First-principles data

1. pristine Cu(111) against a methylated amorphous SiO$_{2}$ model of SiOCH bearing 2.8 Si-CH$_{3}$ and 1.4 OH groups per nm², initial uptake of bis(cyclopentadienyl)ruthenium after the inhibitor (dimethylamino)trimethylsilane (100 Pa; a layer with a one-molecule gap in each cell wherever it stays, which leaves SiOCH with none), under 10 Pa of precursor: transition-state theory on rev-vdW-DF2//r2SCAN+rVV10 (no better than guessing on published processes) (remark: this method missed its lab check on sticking probabilities; first steps on ideal surfaces, not a film's selectivity; one patch of a glass that a learned potential made; the slab may have a lower form; this approach missed its lab check on selectivity; uptake on Cu(111) may be too high; uptake on SiOCH may be too low) log10 uptake rate on Cu(111) minus log10 uptake rate on SiOCH at 150 °C 14.1, log10 uptake rate on Cu(111) minus log10 uptake rate on SiOCH at 250 °C 10.6, log10 uptake rate on Cu(111) minus log10 uptake rate on SiOCH at 350 °C 8.5